amorphous SiO2 with 4.1 OH per nm², C atom (in a molecule with no bond to the surface; bonded to 3 C and Hf; one of 2 alike) of intact adsorbed Hf(MeCp)2Me(OMe), coverage 0.69 per nm² by HSE06 ΔSCF on r²SCAN+rVV10 geometries (remark: not checked against measurements; one small patch, and a learned potential made the glass; the surface is metastable, as it has a lower form) → core-level C 1s binding-energy shift (relative to C bonded to 3 C and Hf in gaseous Hf(MeCp)2Me(OMe)) 0.24 eV
bare Ru(0001), C atom (in C2H5; bonded to 3 H and C) of the adsorbed product of the step ZnEt2 → ZnEt* + Et*, coverage 0.99 per nm² by PBEsol ΔSCF on r²SCAN+rVV10 geometries (remark: not checked against measurements; the product may have lower forms) → binding-energy shift of the C 1s XPS peak, vacuum-referenced by adding the adsorbate-free surface's work function, relative to C attached to 3 H and one C in gas-phase ZnEt2 -0.83 eV